First-principles data

crystal  symmetry  system  theory  result
dilithium oxide (Li₂O)  Pnma  +1.5% uniaxial strain along [001], other dimensions held  HSE06  theoretical smallest direct gap 7.357 eV; energy relative to the unstrained cell 0.443 meV/atom; uniaxial stress, positive in tension 2.149 GPa
CdPbCl₆  R3̄  -  HSE06  theoretical smallest direct gap 2.226 eV; shear modulus (Hill average) 11.77 GPa; Young's modulus (Hill average) 29.60 GPa; elastic constant C11 30.95 GPa; elastic constant C12 8.49 GPa; elastic constant C13 16.56 GPa